Computed values

Within SevenNet-l3i5 (machine-learned potential), a (0 1 0)-oriented PtRu₂ surface (space group Immm, No. 71) (9.6 Å thick film) is found to have a surface energy of 2.68 J/m2.

a (1 0 0)-oriented AlNiCo₂ surface (space group I4/mmm, No. 139) (7.1 Å thick film) was studied in DFT (PBEsol) (remark: doubtful: it includes the strain energy of another functional's geometry), where its surface energy equals 2.54 J/m2.

The (0001) surface of Ti3Pb (space group P63/mmc) (7.1 Å film) was studied in DFT (PBEsol), where its surface energy equals 1.66 J/m2.

The (010) surface of PbSnS2 (space group Amm2) (4.1 Å film) was studied in PET-OMat-S (machine-learned potential), where its surface energy equals 0.15 J/m2.

The (010) surface of NbWSi4 (space group P21/m) (4.6 Å film) was studied in DFT (PBE), where its surface energy equals 2.10 J/m2.

The (110) surface of L10 MnGa (space group P4/mmm) (9.6 Å film) was studied in DFT (PBE), where its surface energy equals 1.41 J/m2.

As measured, Al2O3 (phase not stated) has a mean surface energy of 0.905 J/m² (polycrystal). a (0 1 0)-oriented Rh2O3(II)-type Al₂O₃ surface (9.6 Å thick film) was studied in DFT (PBEsol), where its surface energy equals 2.22 J/m2.

Measurements on TiO2 (rutile, P42/mnm) find a mean surface energy of 2.2 J/m² (anhydrous surface). A (1 1 0)-oriented surface of TiO₂(B) (space group C2/m, No. 12) (10.7 Å thick film) was studied in revPBE, where its surface energy equals 0.49 J/m2.